Relaxed structures from a DFT study of Ruddlesden-Popper Ba2TiO4; (001) film at +2% biaxial strain

They can include metastable forms, forms that only their symmetry keeps from distorting, and reference structures, such as a clean host or a free molecule. Many lattices were held, and may come from another functional. Learned potentials proposed many of the starting structures, and made any amorphous part.

A crystal, started in the Ruddlesden–Popper n = 1 structure (Ba2TiO4), relaxed in PBEsol while clamped as a (001) film:
{"group": "Fmm2", "cell": {"a": 5.75, "b": 12.996, "c": 5.75}, "sites": [["Ba", "8c", 0, 0.1442, 0.5151], ["O", "8c", 0, 0.1497, 0.9941], ["O", "8d", 0.2429, 0, 0.2495], ["Ti", "4a", 0, 0, 0.0279]]}

A crystal, started in the Ruddlesden–Popper n = 1 structure (Ba2TiO4), relaxed in PBEsol while clamped as a (001) film:
{"group": "Pmn2_1", "cell": {"a": 12.998, "b": 4.066, "c": 4.066}, "sites": [["Ba", "4b", 0.1442, 0.7448, 0.9835], ["O", "2a", 0, 0.2553, 0.0062], ["O", "2a", 0, 0.7683, 0.4919], ["O", "4b", 0.1497, 0.2662, 0.5046], ["Ti", "2a", 0, 0.2325, 0.4707]]}
